Calculated properties

Task: estimate the DFT-PBEsol result for Ni at the Σ3 (111)[1-10] symmetric tilt grain boundary (coherent twin) in fcc Rh (substituting for Rh, 5.33 solute atoms per nm²) (remark: the functionals differ on the solute's moment).
Answer: m_Ni, magnetic moment of the Ni solute 0.00 Bohr magnetons